GeI2⁺ formation from gaseous GeOI2⁺ by neutral loss of O
functional: ωB97M-V//ωB97X-D3(BJ)
remark: not checked against measurements
reaction energy for dissociation at 0 K: 2.92 eV

the gas-phase dissociation SnH2(OMe)⁻ → SnH(OMe)⁻ + H
functional: ωB97M-V//ωB97X-D3(BJ)
remark: not checked against measurements
reaction energy for dissociation at 0 K: 2.79 eV